| Formula | Symmetry | Functional | Remark | Magnetization M [Bohr magnetons per atom] |
|---|---|---|---|---|
| Ta6V7 | R-3m | BEEF-vdW | - | 0.00 |
| Cd4ZnO5 | R3m | r²SCANh | - | 0.00 |
| potassium tetrafluorozincate | I4/mmm | r²SCAN+rVV10 | - | 0.00 |
| cobalt chromate | Cmcm | DFT-HSE06 | - | 0.00 |
| Sc8C5 | C2/m | r²SCAN+rVV10 | - | 0.00 |
| Pt3CuAl | Cmmm | DFT-r2SCAN | - | 0.00 |
| Ba2Ni | C2/m | DFT-r2SCAN | - | 0.01 |
| LaGeBi | Cmcm | r²SCAN+rVV10 | - | 0.00 |
| TlAg11V12F72 | C2/m | DFT-r2SCAN | - | 0.00 |
| La8V7WO32 | P1 | DFT-PBEsol | the magnetic order is undecided | 0.02 |
| Sr4GaSb | Pnma | r²SCAN+rVV10 | - | 0.00 |
| MgPd72Si23 | P1 | DFT-r2SCAN | - | 0.00 |
| Pr2Ir3Al | P63/mmc | DFT-PBEsol | 4f moments left out | 0.00 |
| Fe7PtSe16 | R-3 | DFT-r2SCAN | the magnetic order is undecided | 0.04 |
| Cu2HgSnTeSe3 | Cm | r²SCANh | - | 0.00 |
| bismuth triazide | P-1 | DFT-r2SCAN | - | 0.00 |